First-principles data

Mg5CdO6 [C2/m] (+1.5% biaxial strain in the (001) plane, other dimensions held) was studied in DFT (PBEsol), where its calculated direct gap Eg,dir equals 2.680 eV.
CaSnTi₂O₆ [P4/mmm, No. 123] was studied in DFT-LDA, where its calculated direct gap Eg,dir equals 1.726 eV.
Cs2AgSbBr6 [Fm-3m] (on the lattice of Cs2AgSbI6) was studied in PBE0@PBE, where its calculated direct gap Eg,dir equals 3.246 eV.
lanthanum orthotantalate [I-4m2, No. 119] (constrained to the YTaO₄ lattice) was studied in PBE0@PBE, where its calculated direct gap Eg,dir equals 5.296 eV.
ScGaAl2N4 [Pm] was studied in DFT-LDA, where its calculated direct gap Eg,dir equals 3.548 eV.
Within HSE06@PBE, a freestanding sheet of In₂PBr is found to have a calculated direct gap Eg,dir of 1.459 eV.
Within DFT (PBEsol), CaF2 [Fm-3m] (-2% biaxial strain in the (001) plane) is found to have a calculated direct gap Eg,dir of 7.531 eV. Measurements on unstrained CaF2 (fluorite, Fm-3m) find a smallest direct gap of 11.7 eV (single crystal, Γ15-Γ1 interband transition, above exciton peak, reflection spectra).
Within DFT (PBEsol), HfTi3O8 [Immm] (+2.25% biaxial strain in the (001) plane) is found to have a calculated direct gap Eg,dir of 2.023 eV.